{"compound": "YPt₅Al₂", "space_group": "I4/mmm, no. 139", "method": "r²SCAN", "ω_p,mid/ω_p,max (principal values)": 0.94, "α_sol (flat surface) [%]": 46, "T_vis (daylight, 10 nm thick film) [%]": 20, "−ε′/ε″ (633 nm)": 0.00, "reflectance (633 nm) [%]": 50, "polarised reflectance contrast ΔR at 633 nm [points]": 10}
{"compound": "CoHf₂N₂", "space_group": "I4/mmm, no. 139", "method": "r²SCAN", "ω_p,mid/ω_p,max (principal values)": 1, "α_sol (flat surface) [%]": 59, "T_vis (daylight, 10 nm thick film) [%]": 37, "−ε′/ε″ (633 nm)": 0.00, "reflectance (633 nm) [%]": 37, "polarised reflectance contrast ΔR at 633 nm [points]": 0}
{"compound": "Ti₃Ge", "space_group": "I4̄, no. 82", "method": "r²SCAN", "ω_p,mid/ω_p,max (principal values)": 0.67, "α_sol (flat surface) [%]": 45, "T_vis (daylight, 10 nm thick film) [%]": 25, "−ε′/ε″ (633 nm)": 0.00, "reflectance (633 nm) [%]": 52, "polarised reflectance contrast ΔR at 633 nm [points]": 1}
{"compound": "ScGe2", "space_group": "Cmmm", "method": "r²SCAN", "ω_p,mid/ω_p,max (principal values)": 0.99, "α_sol (flat surface) [%]": 39, "T_vis (daylight, 10 nm thick film) [%]": 19, "−ε′/ε″ (633 nm)": 0.08, "reflectance (633 nm) [%]": 58, "polarised reflectance contrast ΔR at 633 nm [points]": 3}
{"compound": "VW2MnB4", "space_group": "Pmm2", "method": "r²SCAN", "ω_p,mid/ω_p,max (principal values)": 0.92, "α_sol (flat surface) [%]": 41, "T_vis (daylight, 200 nm thick film) [%]": 0.00, "−ε′/ε″ (555 nm)": 0.00, "reflectance (555 nm) [%]": 54, "polarised reflectance contrast ΔR at 555 nm [points]": 4}
{"compound": "Ba2ZnIn3", "space_group": "Cm", "method": "r2SCAN+rVV10", "ω_p,mid/ω_p,max (principal values)": 0.86, "α_sol (flat surface) [%]": 46, "T_vis (daylight, 200 nm thick film) [%]": 0.00, "−ε′/ε″ (555 nm)": 0.00, "reflectance (555 nm) [%]": 54, "polarised reflectance contrast ΔR at 555 nm [points]": 3}
{"compound": "TiTaSi", "space_group": "Fddd, no. 70", "method": "r²SCAN", "ω_p,mid/ω_p,max (principal values)": 0.84, "α_sol (flat surface) [%]": 45, "T_vis (daylight, 200 nm thick film) [%]": 0.00, "−ε′/ε″ (555 nm)": 0.00, "reflectance (555 nm) [%]": 52, "polarised reflectance contrast ΔR at 555 nm [points]": 5}
{"compound": "Ta₄Tc", "space_group": "I4/m, no. 87", "method": "r²SCAN", "ω_p,mid/ω_p,max (principal values)": 0.76, "α_sol (flat surface) [%]": 38, "T_vis (daylight, 200 nm thick film) [%]": 0.00, "−ε′/ε″ (555 nm)": 0.00, "reflectance (555 nm) [%]": 53, "polarised reflectance contrast ΔR at 555 nm [points]": 2}